DFT results

Formula & Symmetry & System & Theory & Result \\
\hline
Cu₃Pd & No. 63 & on the lattice of PdZn3 & SG4 & density of electronic states g(E) within roughly 0.2 eV on either side of the Fermi level 0.366 states/eV per atom \\
Cu3VS2Te2 & Cmm2 & - & PBEsol & shear modulus (VRH average) 24.21 GPa; aggregate Young's modulus Y (VRH) 61.21 GPa; Hill-averaged Poisson ratio 0.264; polycrystalline longitudinal elastic wave velocity v_l 3.740 km/s; polycrystalline shear wave velocity 2.117 km/s \\